Calculated properties

formula	symmetry	method	DMC correction to E_coh [eV/atom]
LiH	Fm-3m	diffusion Monte Carlo on cohesion (with LDA's fixed nodes, against r2SCAN)	0.04
CaC2-III	C2/m, no. 12	diffusion Monte Carlo on cohesion (with LDA's fixed nodes, against r2SCAN+rVV10)	-0.10